Formula	Symmetry	Method	Elastic stiffness coefficient c44 [GPa]	Hill-averaged Poisson ratio	Longitudinal sound velocity vl (polycrystalline) [km/s]	Isotropic aggregate VS [km/s]	Elastic-constant Debye temperature TD [K]
LaLuV2O8	I-4m2	CHGNet 0.3.0 (machine-learned potential)	25.65	0.377	5.342	2.373	328.5